First-principles data

PBE gives Na2CuF4 in P21/c (+2% uniaxial strain along [010]) a net magnetic moment μ of 0.14 μB per atom.
PBEsol predicts that BaSrZr2O6 in Cmmm has a theoretical lowest direct band-gap energy E_dir of 3.341 eV.
PBEsol predicts that Fe6 Pd1 Pt1 in P4/mmm has an enthalpy of formation of 0.03 eV atom⁻¹.
PET-OMat-S (machine-learned potential) predicts that In2 N5 Sc2 Y1 in R3m (R3m atomic arrangement with 12% mixed pairs) has a cell volume per atom of 12.8 Å³/atom.
PBE+D3(BJ) gives selenium in P3_121 (-2.4% equibiaxial strain in (0001)) a lowest zone-center optical phonon frequency (negative if imaginary) of 132.1 cm-1.
r2SCAN gives ScP2S4Cl in P4/mmm a DOS near EF (about ±0.2 eV) of 0.259 states/eV per atom.
LDA gives Br1 Cl4 Na5 in R-3m (+2.4% equibiaxial strain in (0001)) a directionally averaged hole effective mass (harmonic mean) of 1.224 m_e, an E_strain of 3.627 meV/atom and a half-trace of the in-plane stress tensor (compression negative) of 1.089 GPa.
PBE gives O5 Sb1 Ta1 in I4mm (remark: doubtful) a directionally averaged hole effective mass (harmonic mean) of 1.491 m_e.
PBE predicts that HfTiO4 in I-4m2 (at 15 GPa) has a cell parameter a of 3.857 Å, a c of 9.675 Å, a mass per unit volume of 6.700 g cm⁻³, an average nearest-neighbor distance ⟨dNN⟩ of 1.952 Å, a shortest O–X distance (X in the first shell) of 1.940 Å and a longest O–neighbour distance in the first coordination sphere of 2.115 Å. In experiments on HfTiO4 (Pbcn) at ambient pressure, the density is 7.21 g/cm³.
HSE06 gives Hf2 O8 Ru1 Ti1 in C222 a net magnetic moment μ of 0.17 μB per atom.
LAK predicts that wurtzite silicon carbide (input structure: wurtzite (B4)) (remark: doubtful: it includes the strain energy of another functional's geometry) has a ΔE (vs. Cm phase) of -710.9 meV/atom.
LDA gives Fe1 H1 Se2 in Pnnm a DOS near EF (about ±0.2 eV) of 0.598 states/eV per atom, a spin polarization near EF of 8.60 % and a largest on-site spin moment of 0.552 μ_B.